Calculated properties

tetragonal ordered K0.25Na0.75Ta0.5Nb0.5O3 (P-4m2, No. 115)
functional: DFT (PBEsol)
remark: doubtful: it includes the strain energy of another functional's geometry
ΔH_mix relative to K2TaNbO6 (Fm-3m) and Na2TaNbO6 (Fm-3m): 0.748 meV/atom

cubic ordered K0.5Na0.5Ta0.5Nb0.5O3 (F-43m, No. 216)
functional: DFT (PBE)
remark: doubtful: the cell and its end members may not have kept one structure
ΔH_mix relative to K2TaNbO6 (Fm-3m) and Na2TaNbO6 (Fm-3m): 2.259 meV/atom